Computed values

## zinc-blende CSi, P_Si-V_C associate, 3C polytype, charge 0, spin 1/2, about Cs symmetry, nucleus: C with 4 Si at 1.87 to 1.88 Å, 1.87 Å from the atom with the most spin
HSE06 hybrid DFT results
¹³C Fermi contact term a: 38.1 MHz
¹³C anisotropic hyperfine parameter b (A∥ = a + 2b): 3.45 MHz
local spin population from Voronoi analysis: 0.042 electrons
spin-up minus spin-down s occupation in the atom's PAW sphere: 0.006 electrons
net p-electron spin within the atom's projector augmented-wave sphere: 0.016 electrons

## orthorhombic (Pca2_1) HfO2(111) ferroelectric capacitor with Ru(0001) electrodes at zero bias, 6 cation planes thick, hcp Ru strained to fit the film, abrupt single-domain model, polarization counted from cubic fluorite, with 1 O removed for each outermost cation at its top interface, polarized away from the top interface
LDA on r²SCAN+rVV10 geometries results
remark: not checked against measurements
change in the top electron barrier on going from the stoichiometric to the off-stoichiometric interface: -0.21 eV

## dissociation RuF5* → RuF4* + F* on the mixed Ru/Si-terminated RuSi(110) surface (CsCl structure) precovered with 3.1 N(CH3)2 per nm², lateral cell area: 0.97 nm²
RPBE//rev-vdW-DF2 results
remark: an adsorbed state may be short-lived; the saddle has no imaginary mode on a rigid slab
activation barrier relative to the adsorbed reactant: 0.31 eV

## TiCl4 at Al-terminated TiAl(110) (γ phase) precovered by 8.8 H per nm², lateral cell area: 1.37 nm²
optB88-vdW//rev-vdW-DF2 results
remark: the same calculation in rev-vdW-DF2 missed its lab check on clean surfaces
adsorption energy E_ads (negative = bound): -2.56 eV
ΔΔE_ads vs. clean surface (positive = weaker binding): -0.07 eV

## a-GaZnO (Ga:Zn = 1:5), O atom (neighbours Zn at 1.91 Å (which has 4 O), Zn at 1.92 Å (4 O), Zn at 1.92 Å (4 O), Zn at 2.41 Å (4 O); 2.79 Å from the defect) at interstitial H (charge -1; as H on metal; nearest metals Zn at 1.6 Å, Zn at 1.6 Å, Zn at 2.8 Å, Zn at 2.9 Å and Zn at 3.2 Å)
r2SCAN meta-GGA results
remark: not checked against measurements; a learned potential made the glass; usually not the lowest form at this charge; includes a lasting rearrangement of the glass; without the cell's charged background, about 0.2 eV higher per unit of positive charge; with the core hole its sign may differ
O 1s binding energy shift in the initial-state approximation, relative to the O mean in the pristine film: -0.55 eV
initial-state ΔBE(O 1s) vs. the same atom without the defect: -0.77 eV

## bare Ge(111)-(2×2) surface with adatoms, reaction NH3(g) → NH2* + H* (dissociative adsorption; NH2 goes to the Ge adatom and H to the Ge rest atom) at an adatom and the nearest rest atom (bare Ge and bare Ge), lateral cell area of 1.66 nm²
r²SCAN+rVV10 results
remark: not checked against measurements
binding energy before reaction (negative if bound): -0.45 eV
E(product) − E(separated reactants): -0.52 eV

## O GB diffusion in bcc Mo (along the Σ3(111)[1-10] STGB)
RPBE results
remark: the same calculation in r2SCAN missed its lab check
ΔE for moving the solute from its most stable bulk Mo site to the segregation site (negative = downhill): -2.37 eV

## Cl on O's site in amorphous In-Ga oxide (In:Ga = 1:2)
DD-PBE0 results
remark: a learned potential made the glass; not checked against measurements
standard deviation over sites of the Fermi level, counted upwards from the conduction band minimum, at which the ion takes two electrons and parts into a neutral O vacancy and a distant ion (charge +1): 0.38 eV

## Al3Hf (I4/mmm), free-standing 1.99 nm thick (001) film, D022 structure, 9 atomic layers, both faces Al-terminated
RPBE on rescaled r²SCAN geometries results
remark: this method missed its lab check on elements' work functions
workfunction ϕ: 4.20 eV

## the reaction CH3CH(CH3)NC(CH)NCH(CH3)CH3* → CH3CH(CH3)NC(C)NCH(CH3)CH3* + H* on Co/Si-terminated CoSi2(110)
r²SCAN+rVV10//rev-vdW-DF2 results
remark: the same calculation in rev-vdW-DF2 missed its lab check
activation barrier relative to the adsorbed reactant: 0.43 eV

## amorphous 3:1:1 indium-gallium-zinc oxide, In atom (with a share of the trapped electrons; neighbours O at 2.13, 2.24, 2.25, 2.26 and 2.31 Å; nearest metal In at 2.89 Å; 2.47 Å from the defect) at an O vacancy holding one H (charge -1; as H on metal; the missing O was bonded to 4 In; nearest metals In at 2.1 Å, In at 2.1 Å, In at 2.5 Å, In at 2.6 Å and In at 2.8 Å)
r2SCAN meta-GGA results
remark: not checked against measurements; a learned potential made the glass; it may ionize in a larger cell; metals trap two of the electrons, and in HSE06 such forms are almost never as stable as charge +1; without the cell's charged background, about 0.2 eV higher per unit of positive charge; with the core hole its sign may differ
In 1s binding energy shift in the initial-state approximation, relative to the In mean in the pristine film: 0.10 eV
initial-state ΔBE(In 1s) vs. the same atom without the defect: -0.01 eV

## NTa (P-62m, No. 189), Sn diffusing interstitially
optB86b-vdW on r²SCAN geometries results
remark: not checked against measurements
migration energy along [001]: 3.17 eV
upper bound on the barrier to 3D long-range migration, Em: 3.94 eV

## interstitial H near the interface of HfO2/SiO2 on Si0.75Ge0.25(001) strained to Si, 0.1 Å into the Si0.75Ge0.25 from interface 1, the upper (001) face of Si0.75Ge0.25 against SiO2, bonded to 1 Ge + 1 Si at charge +1, bonded to 1 Si at charge -1
HISS results
remark: one site in one model; the same calculation in HSE06 missed its lab check
ε(+1/0) − E_VBM, Si0.75Ge0.25: 0.60 eV
ε(0/-1) − E_VBM, Si0.75Ge0.25: 1.01 eV

## AbA–BcB–AbA–CaC–BcB–CaC-stacked 6-layer WS2 slab, stacking notation starts at the bottom, capitals mark anions
r²SCAN+rVV10 results
remark: not checked against measurements
mean electrostatic potential at the atomic positions in layer 5 referenced to that in layer 4 (bottom layer counted first): 54.5 mV
interlayer electron transfer from layer 4 up to layer 5: -1.71 ×10¹² cm⁻²
mean electrostatic potential at the atomic positions in layer 6 referenced to that in layer 5 (bottom layer counted first): -60.4 mV
interlayer electron transfer from layer 5 up to layer 6: 1.72 ×10¹² cm⁻²

## orthorhombic (Pca2_1) Hf0.5Zr0.5O2(001) ferroelectric capacitor with W(110) electrodes at zero bias, 8 cation planes thick, ordered alloy, bcc W strained to fit the film, abrupt single-domain model, polarization counted from cubic fluorite, with Zr in place of all the outermost cations at its top interface, at the top electrode
PBEsol on r²SCAN+rVV10 geometries results
remark: the same calculation in r2SCAN+rVV10 missed its lab check; includes any change in the interface's bonding
switching-induced shift of the electron injection barrier (P away from minus toward the electrode): -0.47 eV

## B diffusion along the coincidence interface of Cu(111) with β-Si3N4(0001), matched at 9:1 surface cells, rotated by 0°, Si3N4 strained by -0.3% and -0.3%
RPBE results
remark: the same calculation in r2SCAN missed its lab check; an idealized interface; a path might leave an antisite behind
diffusion barrier of interstitial B along [-101]: 0.99 eV
diffusion barrier of interstitial B along [1-21]: 0.99 eV

## perovskite-structured PbTiO3, (111) film, 0% equibiaxial in-plane strain, Cm phase, pseudocubic axes labelled so that a ≤ b ≤ c
DFT (PBEsol) results
remark: the same calculation in PBEsol on the r2SCAN+rVV10 structure missed its lab check
high-frequency dielectric constant along a: 7.55
ε∞ along b: 7.55
optical dielectric constant along the c axis: 7.10

## CH3CH2I* → C2H5* + I* on Cu(111)
RPBE//rev-vdW-DF2 results
remark: a structure isn't fully relaxed; the reactant is unbound in this method, so this means little
activation barrier relative to the adsorbed reactant: 0.51 eV

## HfO4Zr (Pc, No. 7), Ta_Hf-H_i associate, polar orthorhombic phase, Hf and Zr in alternate (001) planes, charge +1, spin 1/2, about C1 symmetry, nucleus: Ta with 7 O at 2.01 to 2.31 Å, part of the defect and with the most spin
r²SCAN on HSE06 geometries results
remark: transition-metal guests' couplings missed their lab check; this charge is never the stable one; the orbital term is left out, and may be large; the isotropic part lacks core polarization; in a test radical the isotropic part was over 25% off the all-electron value
axial component b of the ¹⁸¹Ta hyperfine tensor (A∥ = A_iso + 2b): -58.1 MHz

## O vacancy near the amorphous HfO2/amorphous SiO2 interface, within non-crystalline SiO2, 0.8 Å from interface no. 1
TASK results
remark: one site in one model; shallow levels aren't counted; a nearby site is lower; a lower state of another sort isn't counted
stable charge state at the VBM of amorphous HfO2: 2 e
equilibrium charge state at EF = EC in a-HfO2: 0.00 e

## bare (110)-oriented surface of rutile-structured TiO2, Al atom (in C2H6Al; bonded to 2 C, and to 2 O of the surface) of the adsorbed product of the step AlMe3 → AlMe2* + Me*, at a coverage of 0.87/nm²
r²SCAN ΔSCF on r²SCAN+rVV10 geometries results
remark: its lab check passed, but had no case like this; its calibration, in a metal, may not carry over; the product may have lower forms
BE(Al 2p3/2) relative to E_vac of the surface prior to adsorption (single-line experimental calibration): 78.50 eV

## bond-breaking step SiCl3OCH(CH3)2* → CH3CH(CH3)O* + SiCl3* on C54-TiSi2(131) (a < b < c) terminated in Si/Ti
harmonic transition-state theory on r²SCAN+rVV10//rev-vdW-DF2 results
remark: the same calculation in rev-vdW-DF2 missed its lab check on barriers; the path may rise further; a lower path, on which other bonds change too, may exist; only an estimate, as no saddle converged; further bonds break past the saddle
log10 k_fwd (s⁻¹) at 200 °C: 1.7
log10 k_fwd (s⁻¹) at 300 °C: 3.4
log10 k_fwd (s⁻¹) at 400 °C: 4.6
log10 of the reverse rate constant in s⁻¹ at 300 °C, per site at unit coverages: -11.7
reactive sticking coefficient at 300 °C (log10): -3.9

## α-quartz O2Si (P3221, No. 154), Hf_Si-N_O associate, most stable geometry for each charge state
r2SCAN meta-GGA results
remark: the pair may not be bound; the supercell may bias an open shell's anisotropy; not checked against measurements
formation energy sensitivity to equibiaxial tensile strain in the (001) plane for the defect with charge 0, ∂E_form/∂ε: -108 meV/%
rate of change of the formation energy with uniaxial-stress tensile strain along [100], q = 0, lowest value over orientations: -83 meV/%
rate of change of the formation energy with uniaxial-stress tensile strain along [100], q = 0, highest value over orientations: 18 meV/%

## clean Al(111), reaction Cl* + SiH3* → SiH3Cl (ligand's removal by a reducing agent's fragment; following SiH3Cl → SiH3* + Cl*; the grafted Si is bonded to one Al of the surface), lateral cell area of 1.10 nm²
r²SCAN+rVV10 results
remark: not checked against measurements
activation barrier: 1.15 eV

## bare monoclinic HfO2(001), C atom (bonded to 3 F and C; C-F 1.33 to 1.36 Å, C-C 1.51 Å) of intact adsorbed hexafluoroacetylacetone (enol), coverage 0.95 per nm²
r²SCAN ΔSCF on r²SCAN+rVV10 geometries results
remark: its lab check passed, but had no case like this; the surface is metastable, as it has a lower form; at best metastable, as a reacted form is lower; a bond of the surface opens
BE(C 1s) relative to E_vac of the surface prior to adsorption (single-line experimental calibration): 297.97 eV

## gas-phase dissociation MnCp(C2H4)(CO)2 → MnCp(CO)2 + C2H4
ωB97M-V//ωB97X-D3(BJ) results
remark: not checked against measurements; the double hybrid and the other functionals disagree; a ground state's spin is unsure
BDE(0 K): 1.12 eV

## Co (P63/mmc), step along [1-210] (that of faces tilted towards (10-10)) on the (10-11) surface, unreconstructed, terrace ending in a close pair of planes, one layer high, from the vicinal (40-43) surface with terraces 17.0 Å wide, second lowest-energy edge termination in PBEsol, whose least coordinated atom is Co with 6 neighbours
DFT (PBEsol) results
drop in ledge energy per repeat length on geometry optimization: 92 meV
broken-bond count per step-edge repeat length (terrace contribution subtracted, neighbour cut-off 2.92 Å): 2.56
periodicity L along the step direction: 2.45 Å
step height: 1.87 Å

## wurtzite AlN (P63mc), O on N's site next to interstitial H, net spin 1 μB at charge +1 and 0 μB at charge 0
HISS results
remark: one charge is never the lowest (negative U); such barriers missed their lab check, and real ones can be far lower
electron capture barrier Eb (classical, CCD, initial charge state q = +1): 1.29 eV
Marcus-theory energy barrier to electron capture, initial charge +1: 1.58 eV
classical activation energy for hole capture at charge 0, from the CC diagram: 0.06 eV
Marcus barrier height for hole trapping at the defect with charge 0: 0.01 eV

## reaction Al(N(CH3)2)Cl* → AlCl* + N(CH3)2* on Al/Cu-terminated θ-CuAl2(101)
optB88-vdW//rev-vdW-DF2 results
remark: the same calculation in rev-vdW-DF2 missed its lab check
activation barrier relative to the adsorbed reactant: 0.73 eV

## gas-phase ion-pair formation e⁻ + MgCpCl → MgCp⁺ + Cl⁻ + e⁻
r²SCAN-D4//ωB97X-D3(BJ) results
remark: not checked against measurements
thermodynamic threshold (T = 0 K): 7.89 eV

## breaking of the Si-Ge bond in a cluster model of SiGe, Si(GeH3)(OH)2-GeH3, on reaction with F⁻ in the aqueous phase, no added explicit waters, c(etchant) = 1 mol dm⁻³, via an associative pathway
ωB97M-V/SMD//B3LYP-D4 results
remark: this method missed its lab check; with so few waters the separated reactants lie too high, so the etchant seems too reactive
product complex (PC) electronic energy relative to infinitely separated reactants: -145.7 kJ/mol

## amorphous 4:1:1 indium-gallium-zinc oxide, Zn atom (neighbours O at 1.87, 1.91 and 1.93 Å; nearest metal In at 3.05 Å; 1.96 Å from the defect) at an O vacancy with one H 4.2 Å away (charge 0; as H on metal; the missing O was bonded to 1 In and 2 Ga; the metals nearest to the vacant site are In at 1.9 Å, Zn at 2.0 Å, In at 2.4 Å, In at 2.5 Å and Ga at 3.4 Å)
HSE06 on r²SCAN geometries results
remark: a learned potential made the glass; the structure isn't a minimum in HSE06; this form is never the stable one in HSE06
s-like net spin within the atom's PAW radius: 0.003 electrons
α minus β p-electron population in the atom's PAW sphere: 0.016 electrons
spin-up minus spin-down d occupation in the atom's PAW sphere: 0.016 electrons